Calculated properties

Compound, Functional, Remark, Result
film of kagome CoSn(0001) on rhombohedral Al2O3(01-12), r2SCAN+rVV10, this method failed a lab check: work of separation, work of separation 1.39 J/m²
Fm-3m PbSe(110) on F-43m GaN(110), r2SCAN+rVV10, -, work of separation 1.23 J/m²; shortest distance across 2.43 Å; interface dipole -0.391 eV
film of fcc Pd(110) on rhombohedral TiNb3O6(10-11), r2SCAN+rVV10, this method failed a lab check: work of separation, work of separation 1.44 J/m²
film of cubic LaZn(100) on orthorhombic BaTiO3(100), r2SCAN+rVV10, this method failed a lab check: work of separation, work of separation 3.07 J/m²
film of fluorite ThO2(111) on rhombohedral YOF(0001), r2SCAN+rVV10, -, work of separation 1.49 J/m²; shortest distance across 2.48 Å; interface dipole -0.475 eV
film of cubic LaNi2(100) on orthorhombic Co2Si(100), r2SCAN+rVV10, -, work of separation 3.73 J/m²; shortest distance across 2.28 Å; contact potential -1.34 eV
film of rhombohedral NiS(02-21) on tetragonal ZnF2(110), r2SCAN+rVV10, this method failed a lab check: work of separation, work of separation 0.406 J/m²
Ir(001)/ZrSiO4(100) stack, r2SCAN+rVV10, this method failed a lab check: a work of adhesion's change between two substrates, work of separation 1.27 J/m²; work of adhesion (at most twice the metal's surface energy) 1.27 J/m²; contact angle 130 degrees
film of fcc Ag(110) on orthorhombic Ba2ZnAs2(010), r2SCAN+rVV10, this method failed a lab check: work of separation, work of separation 0.958 J/m²
film of bcc Ta(110) on orthorhombic Pd7Se4(110), r2SCAN+rVV10, -, work of separation 4.01 J/m²; shortest distance across 2.63 Å; contact potential -0.0684 eV
film of matlockite-type PbBrF(001) on rhombohedral Al4C3(0001), r2SCAN+rVV10, -, work of separation 0.289 J/m²; shortest distance across 3.10 Å; interface dipole 0.0146 eV
film of cubic YSb(100) on zircon-type HfSiO4(110), r2SCAN+rVV10, this method failed a lab check: work of separation, work of separation 0.765 J/m²